crystal; symmetry; case; theory; result
NpLuON; No. 51; -; r2SCAN meta-GGA; "mean Bader atomic volume of lutetium 13.8 Å^3; mean Bader atomic volume of neptunium 23.5 Å^3; mean Bader atomic volume of oxygen 13.0 Å^3; mean Bader atomic volume of nitrogen 16.8 Å^3"
potassium plutonium iridium oxide KPuIrO6; No. 74; Ir-193 Moessbauer spectrometry; r2SCAN meta-GGA; "ΔEQ(Ir) -1.42 mm/s; Vzz at the Ir nucleus -9.11 ×10²¹ V/m²; η of the EFG at Ir 0.24"
Bi2In3S7; Cmc21; -; r2SCAN+rVV10; "rms vibrational amplitude of S in the a direction at 298 K 0.134 Å; root-mean-square displacement of sulfur atoms along b at 298 K 0.127 Å; rms vibrational amplitude of sulfur in the c direction at 298 K 0.141 Å"
intermetallic Ba3PtAg; No. 65; -; r2SCAN meta-GGA; "Vzz at the Pt nucleus -9.13 ×10²¹ V/m²; η of the EFG at Pt 0.98"
Sc5AlSn3; P63/mcm; -; r2SCAN meta-GGA; bulk modulus K 77 GPa
gold rhodium telluride AuRhTe2; No. 166; -; r2SCAN+rVV10; "Vzz at the Au nucleus -42.5 ×10²¹ V/m²; η of the EFG at Au 0.00; absolute value of eQV_zz/h at the gold nucleus 562 MHz; highest zero-field quadrupole resonance frequency of the Au nuclei 281 MHz"
I4/mmm Ba2ZrO4 (001)/I-42d SiO2 (001) junction; -; -; r2SCAN+rVV10; "work of separation (WoS) 1.23 J/m2; interface dipole potential -2.61 eV"
intermetallic La3PdPt2In3; No. 189; -; r2SCAN meta-GGA; η of the EFG at La 0.28